Calculated properties

Q: What does r²SCAN ΔSCF on HSE06 geometries give for a Si atom (bonded to 1 O at 1.68 Å and 3 Si at 2.33 to 2.58 Å; 1.4 Å from the defect's centre; 0.7 Å into the Si from the interface) at an O vacancy (charge 0; 0.3 Å into the Si from the interface) in a stack of Si(001) with an overlayer of SiO2 (remark: atoms' shifts narrowly missed their lab check; one small model of the interface; the frozen core made Si's shifts 12% too large in test molecules)?
A: The core-level Si 2p binding-energy shift (relative to the mean line inside the Si without the defect) is 1.15 eV.